DFT results

Nb1 Sc2 Zn1 in P4/mmm; PET-MAD-S 1.6 (machine-learned potential); c$_{44}$ 63.32 GPa; Poisson's ratio (Voigt–Reuss–Hill average) 0.318; polycrystalline longitudinal sound velocity 4.942 km/s; S-wave velocity of the polycrystalline material 2.551 km/s; θ$_D$ from the mean sound velocity 315.6 K